First-principles data

Q: What does PBEsol on r2SCAN+rVV10 geometries give for a free-standing (100) film of 6 cation layers cut from non-polar orthorhombic (Pbcn) HfO2 (indexed on a 4.9 × 5.7 × 5.2 Å cell, with 1 × (O replaced by NH) on each face per 30 Å² cell) (remark: not checked against measurements; it may have no barrier to the lower form; only metastable)?
A: The γ_surf (mean of both faces, relative to the crystal and free NH3 and H2O at 0 K) is 2.6 J/m^2, the relative energy (references: monoclinic P21/c bulk, free NH3 and free H2O, 0 K) is 928.7 meV per cation and the E_sub per O replaced by NH (referenced to the clean slab, NH3 consumed, H2O formed, negative if favored) is 1.193 eV.

Task: estimate the LDA on r2SCAN+rVV10 geometries result for a freestanding (010)-oriented nonpolar Pbcn ZrO2 thin film with a thickness of 6 cation layers (Miller indices referred to a 5.0 × 5.6 × 5.2 Å cell, clean surface) (remark: not checked against measurements; the Pbcn crystal isn't quite a minimum; it may have no barrier to the lower form; only metastable).
Answer: γ_surf (mean of both faces) 2.6 J/m^2 and energy measured from that of the bulk P21/c monoclinic structure 914.2 meV per cation